Calculated properties

Compound & Symmetry & Case & Method & Remark & Result \\
\hline
WTaAg$_2$ & Imm2, No. 44 & at 3 GPa & DFT-LDA & - & density of electronic states g(E) within roughly 0.2 eV on either side of the Fermi level 0.936 states/eV per atom; average band velocity magnitude at E$_F$ 2.789 10⁵ m/s \\
Mo$_3$Co$_2$Ni & Cmmm, No. 65 & - & DFT (PBE) & - & density of electronic states g(E) within roughly 0.2 eV on either side of the Fermi level 0.778 states/eV per atom \\
MnFe3Pt4 & I4/mmm & on the lattice of MnFe3Ni4 & WC & - & density of electronic states g(E) within roughly 0.2 eV on either side of the Fermi level 0.882 states/eV per atom; spin polarisation near the Fermi level 25.29 %; maximum local spin moment 2.600 μ_B \\
TaW$_2$Mo & P2/m, No. 10 & +1.5% biaxial strain in the (001) plane & RPBE & - & density of electronic states g(E) within roughly 0.2 eV on either side of the Fermi level 0.396 states/eV per atom; average band velocity magnitude at E$_F$ 7.383 10⁵ m/s \\
Sc$_2$V$_2$NiCu & P4/mmm, No. 123 & on the lattice of Sc2V2NiAg & DFT (PBE) & - & density of electronic states g(E) within roughly 0.2 eV on either side of the Fermi level 0.997 states/eV per atom \\
ordered GaP$_{0.5}$Sb$_{0.5}$ & R3m, No. 160 & -1% biaxial strain in the (0001) plane & DFT (PBEsol) & - & density of electronic states g(E) within roughly 0.2 eV on either side of the Fermi level 0.042 states/eV per atom; strain-induced change in total energy 2.319 meV/atom; average in-plane normal stress (+ tensile, − compressive) -1.456 GPa \\
Pt$_2$Bi$_2$Te$_5$ & P$\bar{3}$m1, No. 164 & - & DFT-LDA & - & density of electronic states g(E) within roughly 0.2 eV on either side of the Fermi level 0.520 states/eV per atom \\
In$_2$SbBr & P$\bar{6}$m2, No. 187 & - & r2SCAN+rVV10 & - & density of electronic states g(E) within roughly 0.2 eV on either side of the Fermi level 0.274 states/eV per atom \\
VSn$_2$S$_6$ & P$\bar{3}$m1, No. 164 & - & DFT-LDA & doubtful: the average over energy may be far from the value at the Fermi level itself, and can even change the other way & density of electronic states g(E) within roughly 0.2 eV on either side of the Fermi level 0.320 states/eV per atom \\
LaC$_2$ & I4/mmm, No. 139 & on the lattice of YC2 & DFT (PBEsol) & - & density of electronic states g(E) within roughly 0.2 eV on either side of the Fermi level 0.270 states/eV per atom; average band velocity magnitude at E$_F$ 8.566 10⁵ m/s \\
ordered Sn$_{0.1}$Si$_{0.4}$Ge$_{0.5}$ & R3m, No. 160 & -2% biaxial strain in the (0001) plane & DFT-LDA & - & density of electronic states g(E) within roughly 0.2 eV on either side of the Fermi level 0.090 states/eV per atom \\
MnFe$_3$ & P4/mmm, No. 123 & - & DFT-LDA & - & density of electronic states g(E) within roughly 0.2 eV on either side of the Fermi level 1.117 states/eV per atom; average band velocity magnitude at E$_F$ 2.410 10⁵ m/s; spin polarisation near the Fermi level 40.11 %; maximum local spin moment 2.195 μ_B \\
MoNbN$_2$ & P4/mmm, No. 123 & - & DFT (PBEsol) & - & density of electronic states g(E) within roughly 0.2 eV on either side of the Fermi level 0.602 states/eV per atom; average band velocity magnitude at E$_F$ 5.715 10⁵ m/s \\
FeCoPd$_2$ & Fm$\bar{3}$m, No. 225 & on the lattice of FeCoNi2 & DFT (PBE) & - & density of electronic states g(E) within roughly 0.2 eV on either side of the Fermi level 1.387 states/eV per atom; average band velocity magnitude at E$_F$ 2.616 10⁵ m/s; spin polarisation near the Fermi level -56.85 %; maximum local spin moment 2.722 μ_B \\
MnFe2Co & Cmmm & +1.5% biaxial strain in the (100) plane & DFT (PBEsol) & - & density of electronic states g(E) within roughly 0.2 eV on either side of the Fermi level 1.187 states/eV per atom; average band velocity magnitude at E$_F$ 2.512 10⁵ m/s; spin polarisation near the Fermi level 10.40 %; maximum local spin moment 2.397 μ_B; strain-induced change in total energy 4.023 meV/atom; average in-plane normal stress (+ tensile, − compressive) 4.175 GPa \\
PdMoTe4 & P-3m1 & at 2 GPa & DFT-LDA & - & density of electronic states g(E) within roughly 0.2 eV on either side of the Fermi level 0.608 states/eV per atom \\